Simulation summary

Calculations on ordered HfPdCuIn₀.₅Ga₀.₅ in P4̄m2, tetragonal with DFT-r2SCAN yield a bare intraband plasma frequency ħω_p of 4.08 eV, a smallest principal Drude plasma energy ħω_p of 3.84 eV, a lowest plasmon energy ħω_pl of 13.67 eV, a −ε_1/ε_2 at 633 nm of 0.22, a solar absorptance α_s (opaque) of 48 % and a visible light transmittance of a 10 nm film of 35 %.

With DFT-r2SCAN, we obtain for RhO₂ (rhodium dioxide) in P4₂/mnm, tetragonal a magnetization of 0.26 T and a spin polarization ratio at the Fermi level of 21 %.

With r2SCAN+rVV10, we obtain for C₁₈H₁₃Br₂Cl in C2, monoclinic a formation energy from the elements of -0.01 eV atom⁻¹.

With r2SCAN + spin-orbit coupling, we obtain for Zr₂TiPt₄Sb₄ in I4̄2m, tetragonal an E_g (r2SCAN+SOC) of 0.88 eV.